At the rev-vdW-DF2 level, the reaction Al(CH3CH(CH2)CH3)I* → Al(CH3CH(CH2)CH3)* + I* on Al/Cu-terminated θ-CuAl2(101) (remark: this method puts whole depositions too far uphill) shows a Δ_rE for separately adsorbed species of -0.10 eV. At the r2SCAN meta-GGA level, an O atom (bonded to 1 In and 3 Zn; 2.68 Å from the defect) at interstitial H (charge -1; as a hydroxyl; nearest metals Zn at 2.5 Å, Zn at 2.6 Å, Zn at 2.6 Å, In at 2.7 Å and In at 2.7 Å) in amorphous In-Zn mixed oxide with a molar In-to-Zn ratio of 1:2 (remark: not checked against measurements; a learned potential made the glass; it may ionize in a larger cell; metals trap two of the electrons, and in HSE06 such forms are almost never as stable as charge +1; includes a lasting rearrangement of the glass; without the cell's charged background, about 0.2 eV higher per unit of positive charge; with the core hole its sign may differ) shows an initial-state O 1s core-level shift (CLS) from the mean O binding energy in the defect-free film of 0.51 eV and an initial-state O 1s core-level binding energy shift relative to the same atom in the defect-free structure of 0.01 eV. According to r²SCAN with a full core hole, an O atom (neighbours Zn at 1.82 Å (which has 3 O), Zn at 1.93 Å (4 O), Zn at 1.95 Å (5 O); 3.61 Å from the defect) at an O vacancy (charge +2; the missing O was bonded to 2 Ga and 2 Zn; nearest metals Zn at 2.1 Å, Ga at 2.5 Å, Ga at 2.6 Å, Ga at 2.6 Å and Zn at 2.7 Å) in amorphous Ga-Zn mixed oxide with a molar Ga-to-Zn ratio of 1:2 (remark: such values missed their lab check; a learned potential made the glass) has a ΔE_onset (O K-edge XAS, relative to the same atom without the defect) of -0.24 eV and an O K-edge XANES centroid shift (same atom, with defect minus without) of 0.55 eV. According to LAK on r²SCAN geometries, an O atom (bonded to 4 In at 2.14 to 2.34 Å) in amorphous In-Zn mixed oxide with a molar In-to-Zn ratio of 2:1 (quenched, defect-free, sample ID 5) (remark: such values missed their lab check; a learned potential made the glass) has a ¹⁷O QCC (C_Q) of 2.37 MHz. At the RPBE//r²SCAN+rVV10 level, the etch step COF2(g) → COF (on 1 P) + F (on 1 Ga) (COF2 breaking its C-F bond) on clean GaP(110) (periodic surface cell, 1.25 nm² in area) (remark: not checked against measurements; the adsorbed state is a chemically bound adduct; the path starts from an adduct) shows an E_ads of the reactant prior to reaction (more negative = stronger binding) of 0.09 eV. According to PBEsol on r²SCAN geometries, dissolved Sn in RuSi (Pm-3m) (rich limits set by the pure elements or spontaneous vacancies, ignoring other compounds) (remark: the same calculation in r2SCAN missed its lab check; may not be converged with the cell's size; this route is in doubt) has a Q (V_Ru mechanism, equilibrium, Ru-rich, from the most stable site) of 8.32 eV and an activation energy for Ru-vacancy-mediated diffusion at equilibrium under Si-rich conditions, referenced to the most stable site of 5.56 eV. According to HSE06 hybrid DFT, a ruthenium-for-tungsten substitution (RuW) in monoclinic tungsten trioxide (P2_1/c) (remark: less sure for a partly filled d or f shell; a charge may not be stable; a lower state may be missing; the host's gap is unsure) has an E_CBM - E(3-/4-) of 0.21 eV. According to LC-ωPBE-D3(BJ)/SMD//B3LYP-D4, HCl-mediated Ga–N bond scission in the GaN model cluster GaCl2(H2O)-NHGa(OH)2(H2O) in water (via initial addition of the incoming ligand to the metal, 1 M etchant as a preformed complex, 3 added explicit waters) (remark: this method missed its lab check; the change with temperature is unreliable; the metal has fewer neighbors than in many solids, so may react far more easily than its film; the metal may hold too few waters; ωB97M-V's barriers on metals are below measured ones; forms with a further bridge, which can be much lower, were left out) has a log₁₀(k_TST/s⁻¹) per bond (80 °C, [preassociated etchant] = 1 M) of 1.7. According to HSE06 hybrid DFT, an As vacancy with added S near the interface of Al2O3 on As-terminated In0.5Ga0.5As(001) (1.1 Å into the In0.5Ga0.5As from interface 1, the upper As-terminated (001) face of In0.5Ga0.5As against Al2O3) (remark: one site in one model; not checked against measurements) has a passivation reaction energy (negative if exothermic) exchanging atoms with orthorhombic S8 (Fermi level at mid-gap of In0.5Ga0.5As) of -2.35 eV and a passivation reaction energy (negative if exothermic) from H2S, releasing H2 (Fermi level at mid-gap of In0.5Ga0.5As) of -1.92 eV. According to TASK, H interstitial close to the Si(111)/SiO2 interface (distance to interface 1 = 0.1 Å, in a-SiO2, CN(Si) = 2 at q = +1, CN(Si) = 1 at q = -1) (remark: one site in one model; shallow levels aren't counted; its rebonding leaves an atom further out short of a bond) has a thermodynamically stable charge state with the Fermi level at the Si valence band maximum of 1 e and a stable charge q with the Fermi energy at the bottom of the Si conduction band of -1 e. At the r2SCAN meta-GGA level, Ta migration by the vacancy mechanism in Mo2C (Pbcn) (on Mo's site, paired with a vacancy of Mo, axes a < c < b) (remark: not checked against measurements) shows a solute–vacancy binding enthalpy at 0 K (positive when the pair is bound) of 0.03 eV. According to r2SCAN meta-GGA, a Zn atom (bonded to 4 O; to 5 O without the defect; 2.31 Å from the defect) at an O vacancy (charge +2; the missing O was bonded to 2 Ga and 2 Zn; nearest metals Ga at 2.1 Å, Zn at 2.2 Å, Zn at 2.3 Å, Ga at 2.4 Å and In at 3.4 Å) in amorphous InGaZnO4 (cooled at 3 K/ps) (remark: not checked against measurements; a learned potential made the glass; without the cell's charged background, about 0.2 eV higher per unit of positive charge; with the core hole its sign may differ) has an initial-state Zn 1s core-level shift (CLS) from the mean Zn binding energy in the defect-free film of 0.38 eV and an initial-state Zn 1s core-level binding energy shift relative to the same atom in the defect-free structure of 0.65 eV. According to r²SCAN+rVV10, WCl5 adsorbed on bare α-quartz SiO2(0001), closed by siloxane bridges (coverage 0.70 per nm², intact) has an adsorbate charge state from Bader charge analysis (net charge, electron gain negative) of 0.01 e, an adsorbate-induced shift of the vacuum level of 0.16 eV and an absolute net spin population of the adsorbate from Hirshfeld analysis of 1.00 μ_B. According to B3LYP-D4/C-PCM, the fifth transition state in the aqueous cleavage of the Si-O bond of Si(OH)3-OB(OH)3⁻ (a cluster model of borosilicate glass) by HF with HCl (3 further explicit waters, etchant at 1 mol/L, its parts already together, associative path; at this point: Si-O breaks) has a Si(central)–O(leaving) bond length of 2.637 Å and an imag. freq. (abs. value) of 55 cm⁻¹. At the optB88-vdW//rev-vdW-DF2 level, the reaction chd* → cyclo[CH2CHCHCHCHCH]* + H* on Rh(111) precovered with 1.9 acac per nm² (1.57 nm² cell, acac: acetylacetonate, chd: 1,3-cyclohexadiene) (remark: the same calculation in rev-vdW-DF2 missed its lab check on clean surfaces' barriers; the clean surface's cell may differ in width; the clean surface's value is doubtful) shows a ΔE_a,app (covered − clean), with gas-phase reference states of 0.30 eV. At the rev-vdW-DF2 level, the reaction Ru(cymene)(chd)* → Ru(chd)* + cymene* on Ru(10-15) precovered with 11.8 H per nm² (1.69 nm² cell, chd: 1,3-cyclohexadiene, cymene: p-cymene) (remark: this method missed its lab check on clean surfaces' barriers; an adsorbate's ring lies on the surface, and has nearly left its metal; an adsorbed state may be short-lived; it may split as it lands; the barrier may be far too high, as the path may not begin at the reactant's lowest pose; the barrier may be far too high, as the top wasn't joined to the reactant; no saddle, as the path falls straight to the products) shows a ΔE_max of the proposed path vs. adsorbed reactant of 0.45 eV. According to r2SCAN meta-GGA, an O atom (bonded to 1 In and 3 Zn; 3.32 Å from the defect) at an O vacancy with one H 3.4 Å away (charge -1; as H on metal; the missing O was bonded to 3 In and 1 Zn; the metals nearest to the vacant site are In at 1.7 Å, Zn at 2.0 Å, Zn at 2.2 Å, Zn at 2.7 Å and Zn at 3.0 Å) in amorphous In-Zn mixed oxide with a molar In-to-Zn ratio of 1:3 (remark: not checked against measurements; a learned potential made the glass; it may ionize in a larger cell; metals trap two of the electrons, and in HSE06 such forms are almost never as stable as charge +1; without the cell's charged background, about 0.2 eV higher per unit of positive charge; with the core hole its sign may differ) has an initial-state O 1s core-level shift (CLS) from the mean O binding energy in the defect-free film of -0.34 eV and an initial-state O 1s core-level binding energy shift relative to the same atom in the defect-free structure of 0.01 eV. According to r2SCAN meta-GGA, Sc-site Ti at the commensurate Al3Sc(111)/TaN(0001) heterointerface, with TaN in the WC structure type and N-terminated (solute occupying the most compressed Sc site, one per 0.87 nm², surface cells matched 1:4, rotated by 0°, TaN strained -1.6% and -1.6%) (remark: not checked against measurements; an idealized interface, with no sites tried inside the TaN) has a segregation energy from substitutional solution in the Al3Sc bulk (negative when the solute is bound) of 0.14 eV. According to r²SCAN on HSE06 geometries, an oxygen-for-carbon substitution neighboring a sulfur-for-carbon substitution (OC–SC) in 4H-silicon carbide (4H polytype, charge +1, spin 1/2, on the hexagonal site of C and the hexagonal site of C, about C1 symmetry, nucleus: Si with 1 O at 1.87 Å, 2 C at 1.88 to 1.89 Å, 1 Si at 2.39 Å and 1 S at 2.48 Å, 3.1 Å from the atom with the most spin) (remark: probably depends on the cell's size; sensitive to the k-mesh; rough, as it's sensitive to the k-mesh; the isotropic part lacks core polarization) has a ²⁹Si isotropic hyperfine coupling constant of -42.3 MHz and a silicon-29 dipolar hyperfine coupling constant (A∥ − A_iso)/2 of -5.93 MHz. According to RPBE//rev-vdW-DF2, the surface reaction SiH2I2_ad → SiHI2_ad + H_ad on Si-terminated MoSi2(112) (tetragonal phase) in the presence of 5.6 coadsorbed I per nm² (slab area 1.24 × 10⁻¹⁴ cm² per cell) (remark: not checked against measurements; the surface itself rearranges; the layer rearranges into a higher form than its reference, and a lower one may exist; the search may have missed a lower arrangement of the layer) has a Δ_rE for separately adsorbed species of 1.29 eV. According to HSE06 hybrid DFT, a boron-for-oxygen substitution (BO) in rhombohedral barium titanate (chemical potentials referenced to the elemental phases) (remark: an unsure finite-size correction; not checked against measurements) has a formation energy for E_F in the middle of the band gap of 0.60 eV, a preferred defect charge q with the electron chemical potential at mid-gap of 5 e and an E_form at the VBM (q = +5) of -9.80 eV. According to HSE06 on r²SCAN geometries, an In atom (bonded to 5 O; 2.82 Å from the defect) at interstitial H (charge -1; as a hydroxyl; nearest metals In at 2.4 Å, Ga at 2.5 Å, In at 2.8 Å, In at 2.8 Å and In at 3.2 Å) in amorphous In-Ga-Zn-O (In:Ga:Zn = 2:1:1) (remark: such values missed their lab check, which had only other elements; a learned potential made the glass; it may ionize in a larger cell; metals trap two of the electrons, and in HSE06 such forms are almost never as stable as charge +1; includes a lasting rearrangement of the glass) has a quadrupole coupling constant C_Q of ¹¹⁵In of 86 MHz. At the rev-vdW-DF2//r²SCAN+rVV10 level, the etch step (*N)2(*NH)SiF + HF(g) + H2O(g) → (*N)2SiF2···*NH2 + H2O(g) (HF adding across the Si-N back bond (to *NH), with H2O as the proton's relay; biaxially strained by +4%) on β-Si3N4(0001) surface with 6.0 NH2 groups and 6.0 NH groups per nm² (simulation box with 1.62 nm² in-plane area) (remark: r2SCAN+rVV10 missed its lab check on barriers; the saddle covers only part of the step) shows a reaction barrier measured from the adsorbed initial state of 1.26 eV and an overall energy barrier (largest increase from any state to a subsequent one, including desorption) of 1.33 eV. At the PBEsol ΔSCF on r²SCAN+rVV10 geometries level, an I atom (bonded to Hf, and to Zr of the surface; I-Hf 2.95 Å, I-surface Zr 3.06 Å) of intact adsorbed HfI4 on clean (-111)-oriented monoclinic ZrO2 surface (0.75 nm⁻² coverage) (remark: its lab check passed, but had no case like this) shows an I 3d5/2 core-level binding energy (CLBE, from the surface's pre-adsorption vacuum level, aligned to one measured peak) of 624.39 eV.